* orthorhombic perovskite CaCrO3 (001), 5.2 Å thick: r²SCAN+rVV10 (remark: not the ground state) net magnetic moment μ 0.40 Bohr magnetons per atom
* orthorhombic I3 K2 Na1 (100) (space group No. 71), 7.2 Å thick: HSE06 hybrid DFT theoretical band-gap energy 3.97 eV
* tetragonal As1 Sc1 Sr1 (101) (space group No. 129), 11.6 Å thick: HSE06 hybrid DFT electronic DOS in a window of about ±0.2 eV centered on the Fermi energy 0.602 states/eV per atom
* rhombohedral As1 Sn1 Te3 (space group No. 160): HSE06 hybrid DFT theoretical band-gap energy 0.00 eV
* cubic rhenium trioxide (space group No. 221), S_{O} defect, sublattice concentration 1/24: GGA-PBEsol (remark: doubtful) energy of substitution 3.83 eV
* tetragonal Pt5 Ta4 Zn1 (space group No. 123), Pd_{Pt} defect (site 1 of 3), 10% Pd doping: r2SCAN meta-GGA electronic DOS in a window of about ±0.4 eV centered on the Fermi energy 0.479 states/eV per atom
* fcc ruthenium monohydride (110), 9.8 Å thick: r²SCAN+SOC (remark: doubtful: it includes the strain energy of another functional's geometry) surface formation energy 2.43 J/m^2
* orthorhombic C2 K1 Rb1 (010) (space group No. 62), 5.7 Å thick: SCAN+rVV10 theoretical minimum direct band gap 2.954 eV
* monoclinic Cu1 F5 Zn1 (space group No. 15), O_{F} defect (site 1 of 3), sublattice concentration 1/20: HSE06 hybrid DFT (remark: not the ground state; doubtful: the result may have an error that comes from the set-up or the analysis) theoretical width of the largest electronic gap close to EF 2.257 eV
* monoclinic Ba1 Se3 Si1 (001) (space group No. 12), 5.3 Å thick: r2SCAN meta-GGA ionization potential 5.44 eV
* tetragonal Mg1 Zr1 (001) (space group No. 129), 9.5 Å thick: vdW-DF3-opt1 WF 3.53 eV
* Zr2Al3, (110) film, about 9 Å thick ({210} on the underlying cubic axes): v2-sregTM theoretical band-gap energy 0.00 eV